First-principles data

With ωB97X-D3(BJ), we obtain for gaseous Sc(CH3CH2O)Br2 a net dipole moment of 3.84 D.
With HSE06, we obtain for Ti on Si's site next to a vacancy of Si in 4H-SiC (P63mc) (in its lowest form at each charge) (remark: not checked against measurements) a (−2/−3) charge transition level above the VBM of 2.71 eV, a linear pressure coefficient of ε(-2/-3) − E_VBM of 2 meV/GPa and a pressure coefficient of the energy separation from the (-2/-3) level up to the CBM of 0 meV/GPa.
With RPBE on r2SCAN geometries, we obtain for an additional zinc atom in the amorphous Ta₂N matrix (atom relaxed after insertion at the largest voids, unweighted mean over sites) (remark: not checked against measurements; a learned potential made the glass; the glass settled further at some sites) a dissolution energy relative to bulk Zn of 0.30 eV.
Calculations on one He atom in MgSiO₃ in the amorphous state with r2SCAN+rVV10 (remark: not checked against measurements; a learned potential made the glass) yield a median permeation barrier over 5 cells (highest point on the lowest-barrier path through the glass, relative to the free gas) of 0.99 eV, a permeation activation energy E_P including zero-point energy (highest point of the easiest path across the glass, gas-phase reference, 5-cell median) of 1.06 eV, a median E_a for diffusion (highest transition state on the easiest route through the glass vs. the most stable site, n = 5 cells) of 0.96 eV and an E_top − E_site for diffusion, ZPE included (highest point of the easiest path through the glass above the lowest-energy site, 5-cell median) of 1.00 eV.